{"formula": "CaNi6Si4", "sg": "P-6m2", "xc": "r2SCAN", "nearest neighbours (Ni–Si) [Å]": 2.29, "nearest neighbours (Ca–Si) [Å]": 2.89}
{"formula": "RbZnI3", "sg": "Cmc21", "xc": "r2SCAN+rVV10", "nearest neighbours (Zn–I) [Å]": 2.58, "nearest neighbours (Rb–I) [Å]": 3.84}
{"formula": "LaPd4Bi4", "sg": "I4/m", "xc": "r2SCAN+rVV10", "nearest neighbours (Pd–Bi) [Å]": 2.72, "nearest neighbours (La–Pd) [Å]": 3.09}
{"formula": "Ba2Ni3Fe8Sb2O22", "sg": "C2/m", "xc": "r2SCAN+U", "nearest neighbours (Fe–O) [Å]": 1.89, "nearest neighbours (Ni–O) [Å]": 1.90, "nearest neighbours (Sb–O) [Å]": 1.96, "nearest neighbours (Ba–O) [Å]": 2.85}
{"formula": "Hf2Pd3Cu4", "sg": "C2/m", "xc": "r2SCAN", "nearest neighbours (Hf–Pd) [Å]": 2.66, "nearest neighbours (Cu–Cu) [Å]": 2.67}
{"formula": "Ag2ZnInS4", "sg": "I-4", "xc": "r2SCAN", "nearest neighbours (Zn–S) [Å]": 2.33, "nearest neighbours (In–S) [Å]": 2.48, "nearest neighbours (Ag–S) [Å]": 2.51}
{"formula": "Sc5MgCu6", "sg": "Immm", "xc": "r2SCAN", "nearest neighbours (Sc–Cu) [Å]": 2.74, "nearest neighbours (Mg–Cu) [Å]": 2.84}
{"formula": "V10Co", "sg": "C2/m", "xc": "r2SCAN", "nearest neighbours (V–V) [Å]": 2.47, "nearest neighbours (V–Co) [Å]": 2.52}
{"formula": "SrCu2Sb2", "sg": "P4/nmm", "xc": "r2SCAN", "nearest neighbours (Cu–Sb) [Å]": 2.57, "nearest neighbours (Sr–Sb) [Å]": 3.43}
{"formula": "NbRhIrZn", "sg": "F-43m", "xc": "r2SCAN", "nearest neighbours (Nb–Ir) [Å]": 2.68, "nearest neighbours (Nb–Rh) [Å]": 2.68, "nearest neighbours (Rh–Zn) [Å]": 2.68}
{"formula": "TlPb2Ta3O10", "sg": "P4/mmm", "xc": "r2SCAN", "nearest neighbours (Ta–O) [Å]": 1.77, "nearest neighbours (Pb–O) [Å]": 2.64, "nearest neighbours (Tl–O) [Å]": 3.15}
{"formula": "Ca3Pt4As4", "sg": "Pmmm", "xc": "r2SCAN", "nearest neighbours (Pt–As) [Å]": 2.40, "nearest neighbours (Ca–As) [Å]": 3.13, "nearest neighbours (Ca–Pt) [Å]": 3.13}
{"formula": "PdPt3", "sg": "I4/mmm", "xc": "r2SCAN", "nearest neighbours (Pd–Pt) [Å]": 2.78, "nearest neighbours (Pt–Pt) [Å]": 2.78}
{"formula": "PdCu6Zn2", "sg": "C2/m", "xc": "r2SCAN", "nearest neighbours (Cu–Cu) [Å]": 2.48, "nearest neighbours (Cu–Zn) [Å]": 2.56, "nearest neighbours (Pd–Cu) [Å]": 2.61}
{"formula": "NiCu", "sg": "I41/amd", "xc": "r2SCAN", "nearest neighbours (Ni–Cu) [Å]": 2.48, "nearest neighbours (Ni–Ni) [Å]": 2.48}
{"formula": "Cs2RbBi2Cl9", "sg": "P321", "xc": "r2SCAN+rVV10", "nearest neighbours (Bi–Cl) [Å]": 2.58, "nearest neighbours (Rb–Cl) [Å]": 3.41, "nearest neighbours (Cs–Cl) [Å]": 3.66}
{"formula": "FrAmF6", "sg": "R-3", "xc": "r2SCAN", "nearest neighbours (Am–F) [Å]": 2.05, "nearest neighbours (Fr–F) [Å]": 3.17}
{"formula": "Sc3Ni4Zn", "sg": "R-3m", "xc": "r2SCAN", "nearest neighbours (Sc–Ni) [Å]": 2.56, "nearest neighbours (Ni–Zn) [Å]": 2.63}
{"formula": "Ag3OsBr8", "sg": "C222", "xc": "r2SCAN+rVV10", "nearest neighbours (Os–Br) [Å]": 2.48, "nearest neighbours (Ag–Br) [Å]": 2.65}
{"formula": "SrCaAg2", "sg": "P4/mmm", "xc": "r2SCAN", "nearest neighbours (Ca–Ag) [Å]": 3.16, "nearest neighbours (Sr–Ag) [Å]": 3.42}
{"formula": "Ti5TaFe6", "sg": "Cmmm", "xc": "r2SCAN", "nearest neighbours (Ti–Fe) [Å]": 2.56, "nearest neighbours (Ta–Fe) [Å]": 2.58}
{"formula": "Sr4BiPt4O11", "sg": "P-1", "xc": "r2SCAN", "nearest neighbours (Pt–O) [Å]": 2.01, "nearest neighbours (Bi–O) [Å]": 2.07, "nearest neighbours (Sr–O) [Å]": 2.49}
{"formula": "MoCoB", "sg": "Pnma", "xc": "r2SCAN", "nearest neighbours (Co–B) [Å]": 2.06, "nearest neighbours (Mo–B) [Å]": 2.37}
{"formula": "K3NaTe4", "sg": "Immm", "xc": "r2SCAN+rVV10", "nearest neighbours (Te–Te) [Å]": 2.78, "nearest neighbours (Na–Te) [Å]": 3.04, "nearest neighbours (K–Te) [Å]": 3.53}